Simulation summary

Crystal, Space group, System, Method, Remark, Result, experiment
beta-GaAlO3, C2/m, "(001) surface, 22.4 Å film", PBE+D4, -, ionization energy 7.15 eV, -
3C-SiC, F-43m, "N substituting for C, 1 in 27", PBEsol, doubtful, total spin magnetic moment of the cell 0.174 μB; max. atomic spin moment m_s 0.002 μB, -
low cristobalite (silicon dioxide), -, "(0 0 1) slab, t_film = 6.8 Å", PBE, doubtful: it includes the strain energy of another functional's geometry, surface energy γ 1.98 J m⁻², "SiO2 (phase not stated): mean surface energy 0.2577 J/m² (powder, filler surface in air, sum of dispersion and polar components, gravimetric wetting measurement)"
spinel zinc indate, Fd3̄m, "neutral vacancy on the zinc sublattice, 28-atom host supercell", PBEsol, doubtful, total spin magnetic moment of the cell 2 μB; max. atomic spin moment m_s 0.312 μB, -
ordered SnS₀.₅Te₀.₅, Cm, "(0 1 0) slab, t_film = 6.4 Å", r2SCAN, -, calculated minimum vertical band gap 0.292 eV, -
lithium metaaluminate, P4₁2₁2, "(0 0 1) slab, t_film = 6.3 Å", revTPSS, -, ionization energy 6.35 eV, -
ordered Sn₀.₂Si₀.₈C, P3m1, -, GFN1-xTB (tight binding), -, calculated widest DOS gap near the Fermi level E_F 2.033 eV; calculated energy separation between the highest filled and lowest empty states 2.033 eV, -
thorium dodecaboride, Fm3̄m, "(0 0 1) slab, t_film = 3.8 Å", PBEsol, -, E_vac − E_F 4.97 eV, -
Sc2GaN3, Immm, "(010) surface, 6.7 Å film", r2SCAN, doubtful: it includes the strain energy of another functional's geometry, surface energy γ 1.13 J m⁻², -
3R-LaCuO₂, -, "(101̄0) slab, t_film = 6.7 Å", HSE06, -, EA 3.80 eV, -
ordered Sn₀.₅Ge₀.₅O₂, P4̄2₁m, -, SevenNet-0+D3(BJ) (machine-learned potential), -, formation energy -1.75 eV/atom, -
Ga2Al4P3Sb3, Pm, -, PBEsol, -, direction-averaged hole mass m_h (harmonic mean) 0.191 mₑ; isotropic shear modulus μ (Hill approximation) 36.51 GPa; Hill-averaged Young's modulus 92.40 GPa; maximum zone-centre phonon frequency ω_max of the modelled cell 413.5 1/cm; Hill-averaged Poisson ratio 0.266; Vickers hardness H_V from an empirical formula 5.513 GPa, -
double perovskite barium zinc tungstate, -, "neutral vacancy on the zinc sublattice, 40-atom supercell, elemental reference states", PBEsol, -, ΔE_f 6.00 eV, -
Mo2SSe2Te, P3m1, "As substituting for Se (site 1 of 2), 25% As", PBE+D3(BJ), -, length of lattice vector a 3.269 Å; length of lattice vector c 12.81 Å; average distance from the impurity site to the 3 nearest atoms 2.560 Å; relative change in volume per atom -1.352 %, -
ordered Sn₀.₁Ge₀.₇Si₀.₂, Cm, "neutral germanium-on-silicon antisite defect (next to 3 Ge and 1 Sn), 40-atom host supercell", GFN1-xTB (tight binding), -, density of states within about 0.4 eV of the Fermi energy 0.085 states/eV per atom, -
FeMn, P4/mmm, "(101) surface, 7.9 Å film", PBEsol, doubtful, surface energy γ 2.97 J m⁻², -